Within harmonic transition-state theory on RPBE//rev-vdW-DF2, SiH<sub>2</sub>I<sub>2</sub>* dissociating into SiHI<sub>2</sub>* and H* on Ru/Si-terminated RuSi (CsCl type) (110) precovered with 3.1 PF<sub>3</sub> per square nanometre (periodic surface cell of 0.97 square nanometres) is found to have a 300 °C reverse rate constant per site at unit coverages, log10(k/s⁻¹) of 4.4 and a log10 of the unblocked reaction probability per gas-surface encounter at 300 °C (no blocking by the layer) of -13.5.
the reaction MoCp2Cl2* + O* → Mo(cyclo[CCHCHCHCH])CpCl2* + OH* on Mo(110) was studied in harmonic transition-state theory on optB88-vdW//rev-vdW-DF2 (remark: the same calculation in rev-vdW-DF2 missed its lab check on barriers; an adsorbate's ring lies on the surface, and has nearly left its metal; the path may rise further; the barrier may be far too high, as the path may not begin at the reactant's lowest pose; only an estimate, as no saddle converged; further bonds break past the saddle), where its 300 °C reverse rate constant per site at unit coverages, log10(k/s⁻¹) equals -16.6.
Within harmonic transition-state theory on r²SCAN+rVV10//rev-vdW-DF2, the reaction AlH(CH3)2* → AlH(CH3)* + CH3* on Al/Ni-terminated NiAl(110) precovered with 2.4 acac per nm² (1.64 nm² cell, acac: acetylacetonate) (remark: the same calculation in rev-vdW-DF2 missed its lab check on clean surfaces' barriers) is found to have a 300 °C reverse rate constant per site at unit coverages, log10(k/s⁻¹) of 5.4 and a log10 of the unblocked reaction probability per gas-surface encounter at 300 °C (no blocking by the layer) of 0.0.
the surface reaction CH<sub>3</sub>CH<sub>2</sub>OH(ads) + O(ads) → CH<sub>3</sub>CH<sub>2</sub>O(ads) + OH(ads) on Ru(0001) bearing 9.8 preadsorbed O per nm² (periodic surface cell of 1.02 square nanometres) was studied in harmonic transition-state theory on r²SCAN+rVV10//rev-vdW-DF2 (remark: the same calculation in rev-vdW-DF2 missed its lab check on clean surfaces' barriers), where its 300 °C reverse rate constant per site at unit coverages, log10(k/s⁻¹) equals 11.7.
the reaction Si2H6* → 2 SiH3* on Si-terminated tetragonal MoSi2(112) precovered with 4.0 N(CH3)2 per nm² (1.24 nm² cell) was studied in harmonic transition-state theory on RPBE//rev-vdW-DF2 (remark: an adsorbed state may be short-lived; the barrier may be too high, as the path starts above the reactants' lowest state), where its 300 °C reverse rate constant per site at unit coverages, log10(k/s⁻¹) equals -3.4.
Within harmonic transition-state theory on rev-vdW-DF2, the CHC(O)CC(O)O + O → CC(O)CC(O)O + OH reaction with all species adsorbed on Ir(100) (remark: this method missed its lab check on barriers) is found to have a 300 °C reverse rate constant per site at unit coverages, log10(k/s⁻¹) of 9.7.
SiHBr<sub>2</sub>(a) → SiHBr(a) + Br(a) on the Si-terminated (112) face of the tetragonal polymorph of WSi<sub>2</sub> was studied in harmonic transition-state theory on optB88-vdW//rev-vdW-DF2 (remark: the same calculation in rev-vdW-DF2 missed its lab check on barriers; the surface itself rearranges; no saddle, as the path falls straight to the products), where its 300 °C reverse rate constant per site at unit coverages, log10(k/s⁻¹) equals 6.5.
the loss of one H atom from adsorbed SiH<sub>2</sub>F<sub>2</sub> to the Rh(211) surface, leaving SiHF<sub>2</sub>* and H* was studied in harmonic transition-state theory on rev-vdW-DF2 (remark: this method missed its lab check on barriers; it probably has a faster way to split; no saddle, as the path falls straight to the products; a reactant or product has no intact minimum; further bonds break past the saddle), where its 300 °C reverse rate constant per site at unit coverages, log10(k/s⁻¹) equals 13.1.
Within harmonic transition-state theory on optB88-vdW//rev-vdW-DF2, the reaction SiI<sub>3</sub>N(C(CH<sub>3</sub>)(NCH(CH<sub>3</sub>)<sub>2</sub>))(CH(CH<sub>3</sub>)<sub>2</sub>)* → SiI<sub>2</sub>N(C(CH<sub>3</sub>)(NCH(CH<sub>3</sub>)<sub>2</sub>))(CH(CH<sub>3</sub>)<sub>2</sub>)* + I* at the Ni/Si-terminated NiSi(010) surface, with lattice constants b < a < c (remark: the same calculation in rev-vdW-DF2 missed its lab check on barriers; the surface itself rearranges) is found to have a 300 °C reverse rate constant per site at unit coverages, log10(k/s⁻¹) of -8.9 and a common logarithm of the reaction probability per molecule striking the surface from the gas at 300 °C of -0.8.
Within harmonic transition-state theory on optB88-vdW//rev-vdW-DF2, the reaction SiH3Cl* → SiH2Cl* + H* on Co/Si-terminated CoSi(100) precovered with 3.4 CH2CHCH2 per nm² (1.17 nm² cell) (remark: the same calculation in rev-vdW-DF2 missed its lab check on clean surfaces' barriers; the layer rearranges into a higher form than its reference, and a lower one may exist) is found to have a 300 °C reverse rate constant per site at unit coverages, log10(k/s⁻¹) of 8.5 and a log10 of the unblocked reaction probability per gas-surface encounter at 300 °C (no blocking by the layer) of 0.0.
the dissociation of adsorbed SiH<sub>3</sub>CH<sub>3</sub> into adsorbed SiH<sub>2</sub>CH<sub>3</sub> and H on the Br-covered, Si-terminated NbSi<sub>2</sub>(10-12) surface (6.5 Br nm⁻²) (periodic surface cell of 1.53 square nanometres) was studied in harmonic transition-state theory on RPBE//rev-vdW-DF2 (remark: the surface itself rearranges), where its 300 °C reverse rate constant per site at unit coverages, log10(k/s⁻¹) equals 7.7 and its log10 of the unblocked reaction probability per gas-surface encounter at 300 °C (no blocking by the layer) equals -15.9.
surface AlH(CH<sub>3</sub>)<sub>2</sub> splitting into AlH(CH<sub>3</sub>) and CH<sub>3</sub>, all adsorbed, on Al/Sc-terminated Al<sub>3</sub>Sc(111) precovered with 8.6 Br per nm² (periodic surface cell of 1.16 square nanometres) was studied in harmonic transition-state theory on optB88-vdW//rev-vdW-DF2 (remark: the same calculation in rev-vdW-DF2 missed its lab check on clean surfaces' barriers; an adsorbed state may be short-lived; no saddle, and the path may rise further), where its 300 °C reverse rate constant per site at unit coverages, log10(k/s⁻¹) equals 8.1.
the reaction Al(CH3)2* + RuF5* → Al(CH3)2F* + RuF4* on Al/Ru-terminated RuAl(110) was studied in harmonic transition-state theory on r²SCAN+rVV10//rev-vdW-DF2 (remark: the same calculation in rev-vdW-DF2 missed its lab check on barriers; the energy of spin polarization is rev-vdW-DF2's; the slab's lower magnetic state isn't used), where its 300 °C reverse rate constant per site at unit coverages, log10(k/s⁻¹) equals -1.7.
Within harmonic transition-state theory on RPBE//rev-vdW-DF2, the reaction SiH3Cl* → SiH3* + Cl* on Si-terminated PtSi(011) (axes b < a < c) precovered with 6.3 Cl per nm² (periodic surface cell of 1.58 square nanometres) (remark: the layer rearranges into a higher form than its reference, and a lower one may exist; the surface itself rearranges) is found to have a 300 °C reverse rate constant per site at unit coverages, log10(k/s⁻¹) of -0.1.
the reaction Ta(cyclo[CCHCHCHCH])(Cp)* → Ta(Cp)* + cyclo[CCHCHCHCH]* on N-terminated ε-TaN(10-11) was studied in harmonic transition-state theory on rev-vdW-DF2 (remark: this method missed its lab check on barriers; a much lower path may exist), where its 300 °C reverse rate constant per site at unit coverages, log10(k/s⁻¹) equals 1.5.
Within harmonic transition-state theory on RPBE//rev-vdW-DF2, the decomposition of adsorbed SiH<sub>3</sub>N(C(CH<sub>3</sub>)(NCH(CH<sub>3</sub>)<sub>2</sub>))(CH(CH<sub>3</sub>)<sub>2</sub>) to adsorbed N,N'-diisopropylacetamidinate and adsorbed SiH<sub>3</sub> on Cu(111) (iPr-amd: N,N'-diisopropylacetamidinate) is found to have a 300 °C reverse rate constant per site at unit coverages, log10(k/s⁻¹) of 3.3 and a common logarithm of the reaction probability per molecule striking the surface from the gas at 300 °C of -23.5.